{"compound": "one HF molecule on free-standing monolayer h-BN with a triangular nine-atom hole (six B and three N) whose 9 rim atoms each carry one H", "system": "at the transition state for passing through", "method": "r2SCAN+rVV10", "remark": "a lower path may be missing", "F-H bond length in the molecule [Å]": 0.936, "widening of the opening (mean in-plane move of the nearest atoms away from the guest) [Å]": 0.02, "largest displacement of an atom of the sheet [Å]": 0.13, "deformation energy of the sheet [eV]": 0.04, "net spin moment [μB]": 0.00}